* a vacancy of N at the 180° domain wall on (11-20) in wurtzite GaN, the armchair inversion boundary, charge +1, one defect per 114 Å² of wall, wall moving held flat: r2SCAN+rVV10 (remark: not checked against measurements) barrier to domain-wall motion in the defect-free reference, same wall area 2.263 eV
* Sc in place of Ti at the 180° domain wall on (100) in tetragonal BaTiO3, with a and b clamped to SrTiO3, charge -1, defect at (0.5, 0.5, 0.5) of the non-polar parent's cell, one defect per 65 Å² of wall, wall moving held flat: PBEsol on r2SCAN+rVV10 geometries (remark: not checked against measurements) barrier to domain-wall motion in the defect-free reference, same wall area 0.335 eV